LDA predicts that an atomically thin sheet of ordered In0.5Ga0.5S (space group R3m) (1 monolayer) has a harmonic mean of the directional hole effective masses of 3.489 m₀. PBEsol gives ordered Ge1.5SnSi0.5N4 (space group Pm) (remark: doubtful) a harmonic mean of the directional hole effective masses of 3.569 m₀. PBE gives ordered Ta0.75Nb0.25NO (space group Cm) (remark: doubtful) a harmonic mean of the directional hole effective masses of 1.240 m₀. PBE predicts that a sheet of W2Mo2Se3STe4 (remark: doubtful) has a harmonic mean of the directional hole effective masses of 0.724 m₀. PBEsol predicts that La2AlGaO6 (space group R-3) (remark: doubtful) has a harmonic mean of the directional hole effective masses of 1.633 m₀. PBE predicts that Y5InN6 (space group C2/m) has a harmonic mean of the directional hole effective masses of 0.531 m₀. PBE+D3(BJ) predicts that ordered CdAl2Se1.5S2.5 (space group Cm) (remark: doubtful) has a harmonic mean of the directional hole effective masses of 0.600 m₀. PBE gives ordered Zn0.5Cd0.25Hg0.25S (space group P-42m) a harmonic mean of the directional hole effective masses of 0.260 m₀, a GH of 23.25 GPa, a VRH-averaged elastic modulus E of 61.86 GPa, a highest phonon frequency at q = 0 for the cell used in the calculation of 289.2 1/cm, an E_mix (ref. CdHg3S4 and Zn3CdS4, both P-43m) of 7.612 meV per atom and a ν_VRH of 0.330. PBE+D3(BJ) gives ordered MoS0.5Se1.5 (space group P2_1/m) a harmonic mean of the directional hole effective masses of 0.929 m₀. GLLB-SC gives an atomically thin sheet of Ti2CO2 (space group I-4m2) (2 monolayers) a harmonic mean of the directional hole effective masses of 2.091 m₀. PBE predicts that ordered Sc0.8In0.2N (space group I4/mmm) (remark: doubtful: the gap is so narrow that the bands may be inverted) has a harmonic mean of the directional hole effective masses of 0.380 m₀. PBE gives In3Ga3AlBN8 (space group Cm) a harmonic mean of the directional hole effective masses of 0.321 m₀. r2SCAN gives ordered LiBr0.25Cl0.75 (space group Pm-3m) a harmonic mean of the directional hole effective masses of 1.103 m₀, a GH of 22.81 GPa, a VRH-averaged elastic modulus E of 55.76 GPa, an E_mix (ref. LiCl and LiBr, both Fm-3m) of 12.44 meV per atom, a ν_VRH of 0.223 and a polycrystalline P-wave velocity of 5.060 km/s. r2SCAN predicts that ordered Cd0.75Zn0.25Te0.75Se0.25 (space group Amm2) has a harmonic mean of the directional hole effective masses of 0.223 m₀ and an E_mix (ref. Cd3ZnTe4 and Cd3ZnSe4, both Amm2) of -1.552 meV per atom. r2SCAN gives ordered In0.6Ga0.2Al0.2P0.8As0.2 (space group Cm) a harmonic mean of the directional hole effective masses of 0.223 m₀ and an E_mix (ref. Ga4AlP4As and In4AlP4As, both Cm) of 9.977 meV per atom. LDA gives In4Se3S (space group Cm) (remark: doubtful: the gap is so narrow that the bands may be inverted) a harmonic mean of the directional hole effective masses of 0.077 m₀. LDA gives Ba2Ca2HfTi3O12 (space group P-4) a harmonic mean of the directional hole effective masses of 1.200 m₀. PBE+D3(BJ) predicts that an atomically thin sheet of InTe (space group P6_3/mmc) (3 monolayers) has a harmonic mean of the directional hole effective masses of 0.960 m₀. r2SCAN gives Mg2PCl (space group P-6m2) (remark: doubtful) a harmonic mean of the directional hole effective masses of 0.701 m₀. PBE gives BaTeO4 (space group I4_1/a) (remark: doubtful) a harmonic mean of the directional hole effective masses of 7.286 m₀. r2SCAN gives ordered Hf0.25Ti0.75O2 (space group I-42m) a harmonic mean of the directional hole effective masses of 1.480 m₀. revTPSS predicts that anti-Ruddlesden–Popper Ca4Bi2O has a harmonic mean of the directional hole effective masses of 0.197 m₀. PBE predicts that ordered In0.5Ga1.5O3 (space group R3) has a harmonic mean of the directional hole effective masses of 1.586 m₀, a highest phonon frequency at q = 0 for the cell used in the calculation of 622.9 1/cm and an E_mix (ref. In2O3 and Ga2O3, both R-3c) of 21.54 meV per atom. GLLB-SC gives a sheet of BN (space group Fmm2) (3 layers) a harmonic mean of the directional hole effective masses of 0.869 m₀.